Calculated properties

[B3LYP] Ge7Si [No. 115], -0.8% biaxial strain in the (001) plane (remark: doubtful: the k-mesh, or the interpolation on it, may be too coarse): theoretical E_gap = 1.4 eV